Simulation summary

Q: What does DFT (r2SCAN) give for interstitial hydrogen close to the interface between Al₂O₃ and Al₀.₂₅Ga₀.₇₅N(0001) (interface 2: Al₂O₃ on the (0001̄) N-terminated face of Al₀.₂₅Ga₀.₇₅N, site 0.9 Å into the Al₀.₂₅Ga₀.₇₅N, bonded to 1 N at q = +1, to 2 Al at q = -1) (remark: one site in one model; shallow levels aren't counted; its depth differs with its charge)?
A: The equilibrium charge state with E_F = E_VBM of Al₀.₂₅Ga₀.₇₅N is 1 e and the stable charge state at the CBM of Al₀.₂₅Ga₀.₇₅N is -1 e.

Q: What does DFT (r2SCAN) give for an N vacancy near the interface of Si3N4 on the polar faces of Al0.25Ga0.75N (3.9 Å into the Al0.25Ga0.75N from interface 1, the metal face, (0001), of Al0.25Ga0.75N against Si3N4, at a site bonded to 4 Ga) (remark: one site in one model; shallow levels aren't counted)?
A: The equilibrium charge state with E_F = E_VBM of Al₀.₂₅Ga₀.₇₅N is 3 e and the stable charge state at the CBM of Al₀.₂₅Ga₀.₇₅N is -1 e.

Task: estimate the HISS result for interstitial H near the interface of SiO₂ with Al₀.₂₅Ga₀.₇₅N of either polarity (d = 1.5 Å into a-SiO₂ from the metal-polar (0001) Al₀.₂₅Ga₀.₇₅N interface (#1), bound to 1 N (q = +1) and to 1 Al (q = -1)) (remark: one site in one model; shallow levels aren't counted; its depth differs with its charge).
Answer: equilibrium charge state with E_F = E_VBM of Al₀.₂₅Ga₀.₇₅N 1 e and stable charge state at the CBM of Al₀.₂₅Ga₀.₇₅N -1 e